DFT results

compound & space group & case & theory & perpendicular strain ε$_{⊥}$ along the (0001) normal [%] \\
\hline
TaWS2Se2 & P3m1 & +1.2% biaxial strain in the (0001) plane & r²SCAN+D3(BJ) & -0.341 \\